Tl2ThSnTe4 (Imma) by r2SCAN+rVV10 -> mass density 7.41 g cm⁻³, energy relative to competing phases 16 meV per atom, cohesive energy of the solid 3.82 eV/atom
chalcopyrite ZnGeP2 (I-42d) by r2SCAN+rVV10 -> mass density 4.21 g cm⁻³, cohesive energy of the solid 3.49 eV/atom; vs measured: density = 4.152 g/cm³ (chalcopyrite, X-ray)
Ba₃FeN₃ (#176) by r2SCAN meta-GGA -> mass density 5.36 g cm⁻³, energy relative to competing phases -57 meV per atom
Li₃MgTeCl₃ (#160) by r2SCAN+rVV10 -> mass density 2.43 g cm⁻³, cohesive energy of the solid 3.36 eV/atom
Cu3Au-type La₃In by r2SCAN+rVV10 -> mass density 6.90 g cm⁻³, energy relative to competing phases 5 meV per atom, cohesive energy of the solid 4.23 eV/atom, DOS(EF) 1.30 per eV per atom
LuMgNi₂B₈ (#38) by r2SCAN meta-GGA -> mass density 6.24 g cm⁻³, cohesive energy of the solid 5.79 eV/atom, DOS(EF) 0.203 per eV per atom
CsAg₂As (#166) by DFT (PBE) -> mass density 5.56 g cm⁻³, energy relative to competing phases 143 meV per atom, cohesive energy of the solid 2.30 eV/atom, DOS(EF) 0.20 per eV per atom
Na2Ag3Sb5Te10 (C2/m) by r2SCAN meta-GGA -> mass density 6.30 g cm⁻³, energy relative to competing phases 23 meV per atom, cohesive energy of the solid 2.57 eV/atom
Sr₃BiN (#221) by r2SCAN+rVV10 -> mass density 5.74 g cm⁻³, energy relative to competing phases -173 meV per atom, cohesive energy of the solid 3.75 eV/atom
Sc2Al3C3N (P63/mmc) by r2SCAN meta-GGA -> mass density 3.53 g cm⁻³, energy relative to competing phases 15 meV per atom, cohesive energy of the solid 6.01 eV/atom
ScTi3C4 (Pm-3m) by r2SCAN meta-GGA -> mass density 4.60 g cm⁻³, energy relative to competing phases 115 meV per atom, cohesive energy of the solid 6.84 eV/atom, DOS(EF) 0.26 per eV per atom
LiSiBO₄ (#82) by r2SCAN meta-GGA -> mass density 2.78 g cm⁻³, energy relative to competing phases 65 meV per atom, cohesive energy of the solid 6.11 eV/atom
α-BeI₂ (#72) by r2SCAN+rVV10 -> mass density 4.28 g cm⁻³, cohesive energy of the solid 2.90 eV/atom; vs measured: density = 4.325 g/cm³ (orthorhombic, 298 K); BeI2 (phase not stated): cohesive energy = 179.9 kcal/mol
Na₁₁Te₄F₃ (#44) by r2SCAN meta-GGA -> mass density 3.09 g cm⁻³, energy relative to competing phases 102 meV per atom, cohesive energy of the solid 2.94 eV/atom
Pb₂FeVO₆ (#38) by r2SCAN+U -> mass density 8.05 g cm⁻³
Y₂CI₂ (#166) by r2SCAN+D4 -> mass density 5.40 g cm⁻³, energy relative to competing phases -4 meV per atom
BaY₂Si₃O₁₀ (#11) by r2SCAN meta-GGA -> mass density 4.27 g cm⁻³, energy relative to competing phases -9 meV per atom, cohesive energy of the solid 6.73 eV/atom
RbAlS₈ (#82) by r2SCAN+rVV10 -> mass density 2.14 g cm⁻³, energy relative to competing phases 152 meV per atom, cohesive energy of the solid 3.38 eV/atom
CaLuC₄ (#12) by r2SCAN meta-GGA -> mass density 5.18 g cm⁻³, cohesive energy of the solid 6.37 eV/atom, DOS(EF) 0.15 per eV per atom
KCd₄P₃ (#123) by r2SCAN meta-GGA -> mass density 4.84 g cm⁻³, energy relative to competing phases 50 meV per atom, cohesive energy of the solid 2.17 eV/atom
Pb₂SeBr₂ (#62) by r2SCAN+rVV10 -> mass density 7.11 g cm⁻³, energy relative to competing phases 36 meV per atom, cohesive energy of the solid 3.24 eV/atom
Cs₂Si₂Te₅ (#15) by r2SCAN+rVV10 -> mass density 4.31 g cm⁻³, energy relative to competing phases -6 meV per atom, cohesive energy of the solid 3.26 eV/atom
Sr₂Mg₂Au (#71) by DFT (PBEsol) -> mass density 4.68 g cm⁻³, DOS(EF) 0.74 per eV per atom
GeBr5Cl (P1) by rev-vdW-DF2 -> mass density 3.57 g cm⁻³, energy relative to competing phases 75 meV per atom
Li4BaSb2 (P63/mmc) by r2SCAN meta-GGA -> mass density 3.91 g cm⁻³, energy relative to competing phases 12 meV per atom, cohesive energy of the solid 2.83 eV/atom
orthorhombic perovskite NaPaO₃ by r2SCAN meta-GGA -> mass density 6.92 g cm⁻³, energy relative to competing phases 9 meV per atom, cohesive energy of the solid 6.50 eV/atom
Na₂Li₂AgCl₅ (#71) by r2SCAN+rVV10 -> mass density 2.95 g cm⁻³, energy relative to competing phases 18 meV per atom, cohesive energy of the solid 3.35 eV/atom
rock-salt LaSb (#225) by r2SCAN+rVV10 -> mass density 6.21 g cm⁻³, energy relative to competing phases -270 meV per atom, cohesive energy of the solid 5.03 eV/atom, DOS(EF) 0.07 per eV per atom; vs measured: cohesive energy = 913 kJ/mol (heats of formation)
SrBeSi (#71) by r2SCAN+rVV10 -> mass density 3.20 g cm⁻³, cohesive energy of the solid 3.81 eV/atom, DOS(EF) 0.273 per eV per atom
NaAl(SO₄)₂ (#147) by r2SCAN meta-GGA -> mass density 2.87 g cm⁻³, energy relative to competing phases 18 meV per atom, cohesive energy of the solid 4.77 eV/atom; vs measured: NaAl(SO4)2 (phase not stated): density = 2.85 g/cm³
FrBiF₆ (#148) by r2SCAN meta-GGA -> mass density 5.77 g cm⁻³, energy relative to competing phases -131 meV per atom
HoPd₂Si₂ (#139) by r2SCAN meta-GGA -> mass density 8.57 g cm⁻³, energy relative to competing phases -76 meV per atom, DOS(EF) 0.43 per eV per atom